Simulation summary

formula; space group; functional; result
NiHf2; I4/mcm, No. 140; r²SCAN; current spin polarization (I_maj − I_min)/(I_maj + I_min) 0.0 %
ZnSr2GeN; P2_1/m, No. 11; r2SCAN+rVV10; "current spin polarization (I_maj − I_min)/(I_maj + I_min) -4 %; rms Fermi velocity 3.60 10⁵ m/s; lowest plasma frequency ωp along any direction 0.81 eV; resistivity–mean free path product 39.2 10⁻¹⁶ Ω m²; best-axis ρλ product 16.2 10⁻¹⁶ Ω m²; resistivity × electron MFP, worst axis 148.7 10⁻¹⁶ Ω m²"
VTiP; Pnma, No. 62; r²SCAN; "current spin polarization (I_maj − I_min)/(I_maj + I_min) 0.0 %; lowest plasma frequency ωp along any direction 2.48 eV; max. eigenvalue of the ωp tensor 2.91 eV; resistivity–mean free path product 21.3 10⁻¹⁶ Ω m²; best-axis ρλ product 19.4 10⁻¹⁶ Ω m²; resistivity × electron MFP, worst axis 25.4 10⁻¹⁶ Ω m²"
Y5Ru3; P63/mcm; r²SCAN; "current spin polarization (I_maj − I_min)/(I_maj + I_min) -12 %; lowest plasma frequency ωp along any direction 2.18 eV; max. eigenvalue of the ωp tensor 3.47 eV; resistivity–mean free path product 23.9 10⁻¹⁶ Ω m²; best-axis ρλ product 14.5 10⁻¹⁶ Ω m²; resistivity × electron MFP, worst axis 35.3 10⁻¹⁶ Ω m²"
Ni2HfSi2; I4/mmm, No. 139; r²SCAN; "current spin polarization (I_maj − I_min)/(I_maj + I_min) 0.0 %; lowest plasma frequency ωp along any direction 4.80 eV; max. eigenvalue of the ωp tensor 6.73 eV; resistivity–mean free path product 9.7 10⁻¹⁶ Ω m²; best-axis ρλ product 7.2 10⁻¹⁶ Ω m²; resistivity × electron MFP, worst axis 11.8 10⁻¹⁶ Ω m²"
Al5NaGe; P4/nmm, No. 129; r2SCAN+rVV10; "current spin polarization (I_maj − I_min)/(I_maj + I_min) 0.0 %; rms Fermi velocity 9.94 10⁵ m/s; lowest plasma frequency ωp along any direction 1.05 eV; resistivity–mean free path product 12.8 10⁻¹⁶ Ω m²; best-axis ρλ product 8.6 10⁻¹⁶ Ω m²; resistivity × electron MFP, worst axis 354.7 10⁻¹⁶ Ω m²"
Rh5Ti3; Pbam, No. 55; r²SCAN; "current spin polarization (I_maj − I_min)/(I_maj + I_min) 0.0 %; lowest plasma frequency ωp along any direction 2.91 eV; max. eigenvalue of the ωp tensor 3.26 eV; resistivity–mean free path product 19.0 10⁻¹⁶ Ω m²; best-axis ρλ product 16.5 10⁻¹⁶ Ω m²; resistivity × electron MFP, worst axis 22.6 10⁻¹⁶ Ω m²"
CrScC2; P6_3/mmc, No. 194; r2SCAN+rVV10; "current spin polarization (I_maj − I_min)/(I_maj + I_min) 0.0 %; rms Fermi velocity 3.61 10⁵ m/s; lowest plasma frequency ωp along any direction 2.87 eV; resistivity–mean free path product 15.4 10⁻¹⁶ Ω m²; best-axis ρλ product 13.2 10⁻¹⁶ Ω m²; resistivity × electron MFP, worst axis 23.5 10⁻¹⁶ Ω m²"